Simulation summary

r2SCAN+U gives NpMnPbO5 [P-1] a shortest Np–O bond length of 1.95 Å, a shortest Mn–O bond length of 2.02 Å and a shortest Pb–O bond length of 2.34 Å.
r²SCAN predicts that Pt4RuNi5 [P4/mmm] has a shortest Ni–Ru bond length of 2.54 Å and a shortest Ni–Pt bond length of 2.62 Å.
r²SCAN predicts that PaLaSi2O8 [I-4m2] has a shortest Si–O bond length of 1.63 Å, a shortest Pa–O bond length of 2.30 Å and a shortest La–O bond length of 2.39 Å.
r²SCAN predicts that LaY2Sc2 [P4/mbm] has a nearest-neighbour spacing d(Sc–Sc) of 3.15 Å, a shortest Y–Sc bond length of 3.27 Å and a nearest-neighbour spacing d(La–La) of 3.61 Å.
r²SCAN gives PdNiTi [C2/m] a shortest Ti–Ni bond length of 2.43 Å and a shortest Ti–Pd bond length of 2.63 Å.
r²SCAN predicts that Al2Se3 [Pnma] has a shortest Al–Se bond length of 2.38 Å.
r²SCAN gives SnPd2Mg [Fm-3m] a shortest Mg–Pd bond length of 2.79 Å and a shortest Pd–Sn bond length of 2.79 Å.
r2SCAN+rVV10 predicts that Bi3Te4 [C2/m] has a shortest Bi–Te bond length of 3.08 Å.
r²SCAN predicts that MgMnScS4 [C2/c] has a shortest Mn–S bond length of 2.38 Å, a shortest Mg–S bond length of 2.44 Å and a shortest Sc–S bond length of 2.55 Å.
r²SCAN predicts that Sn2Ag4Mg3 [C2/m] has a nearest-neighbour spacing d(Ag–Ag) of 2.68 Å, a shortest Mg–Ag bond length of 2.70 Å and a shortest Ag–Sn bond length of 2.77 Å.
r²SCAN predicts that Dy2TbRb3O6 [C2/m] has a shortest Dy–O bond length of 2.31 Å, a shortest Tb–O bond length of 2.32 Å and a shortest Rb–O bond length of 2.91 Å.
r2SCAN+U gives Bi2NiRuO8 [Cmmm] a shortest Ru–O bond length of 1.96 Å, a shortest Ni–O bond length of 1.98 Å and a shortest Bi–O bond length of 2.11 Å.
r²SCAN gives Co2Sc3 [C2/m] a shortest Sc–Co bond length of 2.53 Å.
r²SCAN predicts that TbCmV2O8 [I-4m2] has a shortest V–O bond length of 1.71 Å, a shortest Tb–O bond length of 2.34 Å and a Cm–O nearest-neighbor distance of 2.36 Å.
r²SCAN gives CaCu3O13P3 [P21/m] a shortest P–O bond length of 1.51 Å, a shortest Cu–O bond length of 1.88 Å and a shortest Ca–O bond length of 2.39 Å.
r²SCAN gives Pu2AgRb3O9 [P-3m1] a shortest Pu–O bond length of 1.93 Å, a shortest Ag–O bond length of 2.40 Å and a shortest Rb–O bond length of 3.00 Å.